First-principles data

PET-MAD-S 1.6+D3(BJ) (machine-learned potential) predicts that the (010) face of AlScY2N4 [C2/m] (film 6.5 angstroms in thickness) (remark: doubtful: the cells may differ in a second way, such as a distortion that only some of them made, so their differences needn't come from the stated change) has a γ_surf of 2.19 J m-2.
DFT (LDA) gives the (100) surface of MnBiS2Br [C2/m] (6.2 Å film) (remark: not the ground state; doubtful: it includes the strain energy of another functional's geometry) a γ_surf of 0.61 J m-2.
DFT-PBEsol predicts that the (100) face of Cr2ReO6 [P42/mnm] (film 9.0 angstroms in thickness) has a γ_surf of 1.46 J m-2.
r²SCAN+SOC gives the (100) surface of BaPt2Zn2 [I4/mmm] (10.8 Å film) a γ_surf of 0.96 J m-2.
DFT-r2SCAN gives the (100) face of Mg2C3 [C2/m] (film 18.6 angstroms in thickness) a γ_surf of 1.84 J m-2.
rigid-ion Morse (force field) gives the (0001) face of CaO [P63/mmc] (film 9.5 angstroms in thickness) a γ_surf of 0.68 J m-2. In experiments on CaO (Fm-3m), the mean surface energy is 1.31 J/m² (heat of solution).
PET-MAD-S 1.6 (machine-learned potential) predicts that the (100) face of Zn4STe3 [I-42m] (film 14.7 angstroms in thickness) has a γ_surf of 0.75 J m-2.
HSEsol predicts that the (11-20) face of Ag2Sc2C [R-3m] (film 9.7 angstroms in thickness) (remark: doubtful: it includes the strain energy of another functional's geometry) has a γ_surf of 1.44 J m-2.
r²SCAN+SOC gives the (110) surface of Ti2W [I4/mmm] (13.5 Å film) a γ_surf of 2.26 J m-2.
DFT-HSE06 predicts that the (10-10) surface of Sc3RuPt2 [P-3m1] (15.8 Å film) (remark: doubtful: it includes the strain energy of another functional's geometry) has a γ_surf of 1.69 J m-2.
PET-OMat-S (machine-learned potential) predicts that the (11-20) surface of CoNiCu6 [R3m] (5.0 Å film) has a γ_surf of 1.86 J m-2.
DFT-r2SCAN gives the (100) face of CuPt5 [C2/m] (film 11.6 angstroms in thickness) a γ_surf of 1.93 J m-2.
DFT (LDA) gives the (110) face of Zn5Hf4Ca [P4/mmm] (film 7.0 angstroms in thickness) (remark: doubtful: it includes the strain energy of another functional's geometry) a γ_surf of 1.94 J m-2.
DFT (LDA) predicts that the (010) face of La4N2O3 [C2/m] (film 7.3 angstroms in thickness) (remark: doubtful: it includes the strain energy of another functional's geometry) has a γ_surf of 1.08 J m-2.
DFT (LDA) predicts that the (010) surface of ZrSb [Cmcm] (5.2 Å film) (remark: doubtful: it includes the strain energy of another functional's geometry) has a γ_surf of 1.13 J m-2.
DFT (LDA) gives the (100) face of Sn3AuBa [I4mm] (film 10.0 angstroms in thickness) (remark: doubtful: it includes the strain energy of another functional's geometry) a γ_surf of 0.69 J m-2.
DFT-HSE06 predicts that the (110) face of Bi3AgO4Br2 [Amm2] (film 5.9 angstroms in thickness) (remark: doubtful: it includes the strain energy of another functional's geometry) has a γ_surf of 0.48 J m-2.
MACE-MPA-0 (machine-learned potential) predicts that the (110) face of Al5CuPtCo [P4mm] (film 8.0 angstroms in thickness) has a γ_surf of 1.18 J m-2.
DFT-PBEsol predicts that the (11-20) surface of Hf2ZrSiC4 [P3m1] (3.5 Å film) has a γ_surf of 1.68 J m-2.
DFT-r2SCAN gives the (11-20) surface of PdSn [P63/mmc] (6.1 Å film) a γ_surf of 1.02 J m-2.
DFT-PBEsol gives the (001) face of Rb4CsBr5 [Immm] (film 12.2 angstroms in thickness) a γ_surf of 0.21 J m-2.
DFT-HSE06 predicts that the (100) surface of Al5P2AsSb2 [Imm2] (4.1 Å film) has a γ_surf of 0.59 J m-2.
DFT-PBEsol predicts that the (111) surface of Rh3Sn [Pm-3m] (9.0 Å film) has a γ_surf of 1.56 J m-2.
DFT-PBEsol predicts that the (110) face of MoZr5 [P4/mmm] (film 7.0 angstroms in thickness) has a γ_surf of 1.69 J m-2.
PET-MAD-S 1.6 (machine-learned potential) predicts that the (100) face of PtLaGe3 [P2/m] (film 4.2 angstroms in thickness) has a γ_surf of 1.01 J m-2.
DFT-r2SCAN gives the (11-20) face of AlInAs2 [P3m1] (film 4.1 angstroms in thickness) a γ_surf of 0.52 J m-2.
DFT-r2SCAN gives the (10-10) face of Ga3AuLa3Ge2 [P-62m] (film 6.3 angstroms in thickness) a γ_surf of 0.81 J m-2.
MACE-MPA-0 (machine-learned potential) predicts that the (010) surface of TiMo8 [C2/m] (4.4 Å film) has a γ_surf of 2.50 J m-2.
DFT-HSE06 predicts that the (11-20) face of Ti2TaSiC4 [P3m1] (film 6.5 angstroms in thickness) (remark: doubtful: it includes the strain energy of another functional's geometry) has a γ_surf of 2.02 J m-2.
DFT-HSE06 predicts that the (010) surface of Sr3Au2Ga4 [C2/m] (4.5 Å film) (remark: doubtful: it includes the strain energy of another functional's geometry) has a γ_surf of 0.78 J m-2.
BEEF-vdW predicts that the (100) face of Ti2C [Pnma] (film 9.9 angstroms in thickness) (remark: doubtful: it includes the strain energy of another functional's geometry) has a γ_surf of 2.56 J m-2.
DFT-PBEsol gives the (110) face of Al2AgCo [Fm-3m] (film 6.4 angstroms in thickness) a γ_surf of 1.28 J m-2.